DFT results

We ran rev-vdW-DF2 on the surface reaction CH₃CH₂I* → C₂H₅* + I* on the (111) face of rhodium at an initial methylcyclopentadienyl (MeCp) coverage of 1.9 nm⁻² (supercell area of 1.57 nm²) (remark: this method missed its lab check on clean surfaces' barriers; any barrier to entering the layer is left out) and found that its apparent activation energy relative to the gas-phase reactant is -0.79 eV.
We ran RPBE//rev-vdW-DF2 on the reaction Ru(C2H5)Cp(CO)2* → Ru(C2H5)(CO)2* + (Cp)* on Ru(10-15) precovered with 8.9 O per nm² (supercell area of 1.69 nm²) (remark: the layer has a lower arrangement that the search missed; the layer rearranges into a higher form than its reference, and a lower one may exist; the search may have missed a lower arrangement of the layer; DFT didn't follow the whole path) and found that its apparent activation energy relative to the gas-phase reactant is 2.55 eV.